| Formula | Symmetry | Case | Functional | Remark | Strain normal to the (010) plane [%] |
|---|---|---|---|---|---|
| copper diphosphide (CuP$_{2}$) | P2$_{1}$/c | +1% biaxial strain in the (010) plane | DFT-PBE | doubtful | -0.794 |